At the r2SCAN+rVV10 level, the band of the symmetric C-H stretch of CH3 bonded to N (one mode per cell) at the reacting site after the step SiMe3(NMe2) → SiMe3* + NMe2* on (2×2)-O/Ru(0001), 0.25 ML in hcp hollow sites (cell area 1.0 nm²) (remark: not checked against measurements; the product may have lower forms) shows an IR intensity per cell with the field normal to the surface of 10 km/mol. At the r2SCAN+rVV10//rev-vdW-DF2 level, Al(CH3)2Cl adsorbed on Al-terminated Al3Ta(110) precovered with 7.2 Br per nm² (1.4 nm² cell) (remark: the same calculation in rev-vdW-DF2 missed its lab check on clean surfaces; the surface itself rearranges; the layer rearranges into a lower form than its reference; may include a further rebuilding of the surface; it binds differently on the clean surface) shows a change in adsorption energy relative to the clean surface (positive = weaker binding) of 1.08 eV. At the unimolecular rate theory on CCSD(T)//PBE0-D3(BJ) level, gaseous PtF6 (10 Pa diluted in 100 Pa N2) (remark: the same calculation in ωB97M-V missed its lab check on main-group rates; spin-orbit coupling is treated only roughly) shows a log10(k_max / s⁻¹) for total one-step unimolecular decomposition at 100 °C, with k_max an upper bound of -7.7, a log10(k_max / s⁻¹) for total one-step unimolecular decomposition at 200 °C, with k_max an upper bound of -3.0, a log10(k_max / s⁻¹) for total one-step unimolecular decomposition at 300 °C, with k_max an upper bound of -0.2, a log10(k_max / s⁻¹) for total one-step unimolecular decomposition at 400 °C, with k_max an upper bound of 1.7 and a minimum possible temperature for the overall single-step unimolecular decomposition rate to reach 0.01 s⁻¹ of 230 °C. At the DFT (LDA) level, Pca2₁ ZrO2 with Al on 3.12% and V on 3.12% of the cation sites (stress-free boundary conditions, one quasirandom Zr30AlVO64 simulation cell, whole-cell polarization switching that swaps polar and spacer layers) (remark: not checked against measurements) shows a polarisation switching barrier of 19.8 meV per formula unit, an energy of the polarization-reversed state with respect to the starting state, for a fixed dopant arrangement of -2.1 meV per formula unit and a spontaneous polarisation along c, taken as half the switched charge of 49.9 μC/cm². At the r2SCAN+rVV10 on r2SCAN geometries level, cleavage on the (011) plane of Cu3Sn (Pmmn) (D0a structure, axes b < c < a, cut between atomic planes 0.61 Å apart, with Cu outermost on both sides) (remark: not checked against measurements) shows a relaxed work of separation W_sep in the 1×1 surface cell (both surfaces combined) of 2.87 J m-2, an unrelaxed cleavage energy (total for both faces) of 3.31 J m-2 and a peak cohesive stress in unrelaxed cleavage, approximated by the stress at r2SCAN's peak-stress opening of 18.0 GPa. At the r2SCAN+rVV10 level, a P4mm BaTiO3(001) ferroelectric capacitor with LaO-terminated LaNiO3(001) top and bottom electrodes in short circuit (TiO2-terminated film of 17 cation planes, cubic perovskite LaNiO3 electrodes coherently strained to the film, sharp interfaces, monodomain) (remark: this method missed its lab check; carriers spilled into the film in r2SCAN+rVV10, so barriers and fields reflect a pinned band edge, not the interface; electrons in the film probably pin an interface's barrier; includes any change in the interface's bonding) shows an electron barrier with polarization pointing away from the electrode minus that with it pointing toward the electrode of 0.71 eV. According to DFT-r2SCAN, HfO2 (polar orthorhombic Pca2₁) doped with Sr on 6.25% of the cation sublattice and charge-balanced by vacancies on 3.12% of O sites (coherent with the (111) plane of the polar phase at +2% biaxial strain, in its own most stable orientation, one SQS supercell (Hf30Sr2O62)) (remark: not checked against measurements; the polar phase is strongly distorted; the best-oriented polar phase is strongly distorted) has an energy relative to the polar o-phase (Pca2_1) film of 0.0 meV per formula unit. According to RPBE//r2SCAN+rVV10, initially bare Au(100), after adsorbing 11.9 F per nm² (1.34 nm² cell) (remark: a rebuilt layer, which a real surface needn't reach; r2SCAN+rVV10 missed its lab check on level shifts) has a φ of 6.47 eV and a ΔΦ relative to the unmodified surface of 1.62 eV. At the HSE06-D3(BJ)//r2SCAN+rVV10 level, the etch step (*O)2SiF2 + HCl(g) + NH3(g) → (*O)SiClF2 + *OH + NH3(g) (HCl breaking the Si-O back bond, with NH3 as the proton's relay; once the site has reacted with 1 HF) on α-cristobalite SiO2(101) at a single-silanol coverage of 4.9 groups/nm² (1.63 nm² surface cell) (remark: not checked against measurements; a better way to the gas may need less) shows an E_des of the gaseous product of 0.73 eV. According to PBE0-D3(BJ) on r2SCAN+rVV10 geometries, the reaction In-O + H2S → In-SH + H-O of one molecule with one In-O bond in InGaZnO4 in the amorphous state (at one 2.23 Å bond picked for a low transition state, with the attacked In bonded to 6 O, and the leaving O to 1 Ga, 2 Zn and 1 In at angles of 95°, 123° and 126° to the bond) (remark: a learned potential made the glass; the molecule falls apart with no barrier) has a calculated Γ-point electronic gap of the cell in the reaction's final state of 3.19 eV. According to DFT-r2SCAN, an In atom (bonded to 4 O and 1 H; to 6 O without the defect; 2.07 Å from the defect) at an O vacancy holding two H (charge +2; as one H on metal and a hydroxyl; the missing O was bonded to 1 In, 2 Ga and 1 Zn; nearest metals Ga at 1.7 Å, Zn at 2.0 Å, In at 2.2 Å, Ga at 2.9 Å and In at 3.8 Å) in a-In–Ga–Zn–O with cation ratio In:Ga:Zn = 2:1:1 (remark: not checked against measurements; a learned potential made the glass; without the cell's charged background, about 0.2 eV higher per unit of positive charge; with the core hole its sign may differ) has an In 1s binding energy shift in the initial-state approximation, relative to the In mean in the pristine film of 0.60 eV and a change in the atom's initial-state In 1s binding energy on introducing the defect of 0.35 eV. According to DFT-HSE06, Ta on Hf's site next to interstitial H in HfO2 (Pca21) (in its lowest form at each charge) (remark: not checked against measurements) has a formation energy change ΔE_form of the defect in charge state 0 for a -1.5% hydrostatic change in cell volume of -26 meV, a formation energy change ΔE_form of the defect in charge state 0 for a +1.5% hydrostatic change in cell volume of 26 meV, a strain-induced shift in formation energy under -2% in-plane biaxial strain on (001), charge state q = 0 of -62 meV, a strain-induced shift in formation energy under +2% in-plane biaxial strain on (001), charge state q = 0 of 21 meV, a strain-induced shift in formation energy for charge state q = 0, uniaxial stress along [100], ε = -1% of -28 meV and a strain-induced shift in formation energy for charge state q = 0, uniaxial stress along [100], ε = +1% of 24 meV. According to DFT-r2SCAN, substitutional N on the O site near the interface of Al2O3 on GaN(0001) (4.7 Å into amorphous Al2O3 from interface 1 (Ga face, (0001), of GaN), site bonded to 3 Al) (remark: one site in one model; shallow levels aren't counted) has a thermodynamically stable charge state for E_F at the GaN valence band maximum of 0.00 e and a stable charge state at the CBM of GaN of -1 e. At the HSE06 ΔSCF on r2SCAN+rVV10 geometries level, a Cl atom (in CH3AlCl; bonded to Al, and to Ga of the surface) of reacted AlMe2Cl (split into CH3AlCl (on Ga and N) and CH3 (on Ga)) on bare GaN (10-10) substrate (θ = 1.01 nm⁻²) (remark: its lab check passed, but had no case like this; other products may be lower) shows a Cl 2p3/2 binding energy (referenced to the vacuum level of the adsorbate-free surface, calibrated to one measured line) of 204.42 eV. According to ωB97M-V/C-PCM//B3LYP-D4, Si–C bond cleavage by aqueous OH⁻ in the low-k organosilicate cluster model Si(CH3)(OH)2-CH3 (extra explicit waters: 3, etchant: 1 M, mechanism: associative) (remark: this method missed its lab check; B3LYP-D4 and ωB97M-V disagree, so the saddle may be misplaced) has a Gibbs free energy barrier at 25 °C (largest rise from the reactants or any preceding minimum) of 128.0 kJ/mol and a log10 of the reaction rate per bond in 1/s from the Eyring equation at 25 °C with 1 M etchant of -9.6. At the DFT-PBEsol level, the band of the free N-H stretch of hydrogen-bonded NH2 bonded to Si (one mode per cell) at the reacting site before the step N-HfCl(NH2)2* + NH3 → N-Hf(NH2)3* + HCl (earlier: HfCl4 binds at N-H and loses Cl as HCl, then NH3 replaces the grafted group's Cl with NH2, releasing HCl (twice)) on β-Si3N4(0001) with 6.0 NH2 and 6.0 NH per nm² (1.5 nm² cell) shows an average bond length for the stretching mode of 1.022 Å.